Simulation summary

* orthorhombic chromium rhodium oxide Cr2RhO6 in Cmmm, orthorhombic: SCAN net magnetic moment μ 0.4 μB per atom
* rhombohedral intermetallic MgPt3Al4 in R-3m, rhombohedral: r2SCAN meta-GGA net magnetic moment μ 0.0 μB per atom
* CdSc2Ga4TiO12 in P-1: r2SCAN meta-GGA net magnetic moment μ 0.0 μB per atom
* orthorhombic ZnCuNiLiSb2 in I212121, orthorhombic: r2SCAN+rVV10 net magnetic moment μ 0.0 μB per atom
* Ho3Sc2Ga3O12 in Ia-3d: r2SCAN meta-GGA (remark: 4f moments left out) net magnetic moment μ 0.0 μB per atom
* orthorhombic lutetium tin oxide Lu2SnO in Cmcm, orthorhombic: HSEsol net magnetic moment μ 0.0 μB per atom
* monoclinic Sn5Cu2Pt3Hf3Sc2 in C2, monoclinic: r2SCAN meta-GGA net magnetic moment μ 0.0 μB per atom
* orthorhombic Li2SiSe3 in Cmc21, orthorhombic: r2SCAN+rVV10 net magnetic moment μ 0.0 μB per atom
* monoclinic Cu2Ge3O8 in C2/m, monoclinic: r2SCAN+U+rVV10 net magnetic moment μ 0.0 μB per atom
* La3SbN2 in Cmcm: r2SCAN meta-GGA net magnetic moment μ 0.0 μB per atom
* tetragonal intermetallic Mg5Pt6Tl in P4/mmm, tetragonal: r2SCAN meta-GGA net magnetic moment μ 0.0 μB per atom
* LaMnSi3 in I4mm: SCAN net magnetic moment μ 0.0 μB per atom